DFT results

Formula	Space group	Case	observed	Theory	Remark	Result
ZnBeSe2	I-42d	-	-	HSEsol	-	static k value 8.3
chalcopyrite zinc silicon arsenide	I4̄2d, tetragonal	temperature: 300	thermal conductivity 0.14 W/(cm K) (300 K)	Boltzmann equation in the hybrid HSE06	-	direction-averaged lattice thermal conductivity κ_lat at 300 K from the HSE06 phonon BTE 21.04 W/mK; lowest directional lattice thermal conductivity at 300 K from the Boltzmann transport equation with HSE06 20.76 W/mK; κ_L,max/κ_L,min at 300 K (HSE06, BTE) 1.02; phonon ⟨Γ/ω⟩ at 300 K (HSE06, BTE) 0.48 %; κ_C/(κ_P + κ_C) at 300 K (phonon BTE, HSE06) 0.75 %
spinel MgIn2O4	Fd-3m	-	-	r2SCAN+rVV10	-	net magnetic moment μ 0.00 μB per atom
Ag₂MgSnS₄	P4̄2m, tetragonal	-	-	strained cells' stresses (r2SCAN)	-	longitudinal modulus used as AMSET input 78 GPa
MgPdF6	R-3	-	density 4.21 g/cm³ (LiSbF6 type, X-ray)	r2SCAN	-	volumetric mass density 4.24 g/cm^3; energy relative to the most stable decomposition products -69 meV/atom; atomisation energy per atom 3.74 eV atom⁻¹
NiRuF₆	R3̄, rhombohedral	-	-	r2SCAN+U+rVV10	-	volumetric mass density 4.87 g/cm^3; energy relative to the most stable decomposition products -33 meV/atom
Cu3Mg(OH)6Cl2	R-3m	temperature: 300, grain: 50	-	r2SCAN+U	without scattering by spins	r2SCAN+U Boltzmann-transport lattice thermal conductivity κ_l along the highest-κ direction at 300 K 7.97 W/mK; orientation-averaged κ_ph at 300 K with all elements monoisotopic (Boltzmann transport, r2SCAN with a Hubbard U correction) 6.47 W/mK; κ_L along a at 300 K (BTE, r2SCAN+U) 5.56 W/mK; b-axis κ_L at 300 K from the phonon BTE with r2SCAN+U 5.56 W/mK; r²SCAN+U Boltzmann transport lattice thermal conductivity κ_lat along [001] at 300 K 7.97 W/mK
CoPt₄	I4/mmm, tetragonal	-	-	r2SCAN	-	volumetric mass density 19.18 g/cm^3; energy relative to the most stable decomposition products 31 meV/atom; atomisation energy per atom 5.57 eV atom⁻¹; density of states at the Fermi level 1.04 per eV per atom
wolframite-type scandium tantalate	-	-	-	r2SCAN with independent particles and HSE06's gap	-	reciprocal dispersive power 36.5; difference in optical absorption threshold between polarizations 0.11 eV; ε_∞ (IPA) 4.34; maximum theoretical power conversion efficiency (PCE) of a solar absorber layer 500 nm thick 0.0 %; optical absorption coefficient α at 589 nm 0.00 per μm
Zn2VN3	Cmc21	-	-	r2SCAN	-	mean atomic volume 11.5 A^3/atom
Mg₂ZnAs₂	P3m1, trigonal	-	-	r2SCAN	-	lattice thermal conductivity κ_a at 300 K from r2SCAN BTE calculations 2.07 W/mK; κ_L along b at 300 K (r2SCAN, phonon BTE) 2.07 W/mK; c-axis lattice thermal conductivity at 300 K from the Boltzmann transport equation with r2SCAN 1.20 W/mK; MFP below which phonons contribute 50% of κ_lat at 300 K (r²SCAN, BTE) 8.7 nm; lattice contribution to the thermal conductivity at 300 K (directional average, single isotope per element, r2SCAN + BTE) 1.80 W/mK; fractional four-phonon contribution to the inverse lifetime of heat-carrying phonons at 300 K from Boltzmann transport theory at the r2SCAN level 12.1 %
AgNb₂Te₄	Pm, monoclinic	-	-	r2SCAN+rVV10	-	rigidity modulus 24 GPa; Young's modulus of elasticity 63 GPa